Calculated properties

compound & case & method & remark & energy change on moving the atom from the ninth to the fourth layer, between dimer rows [eV] & segregation energy from the ninth to the sixth atomic layer, negative if favourable [eV] \\
\hline
clean Si(001)-2×1 at an in-plane strain of −1.5% & neutral Te atom on Si's site, 2.29 nm² supercell & rev-vdW-DF2//r2SCAN+rVV10 & r2SCAN+rVV10 missed its lab check; its electronic state is in doubt; may include the trapping of the dopant's carrier & -0.53 & -0.21 \\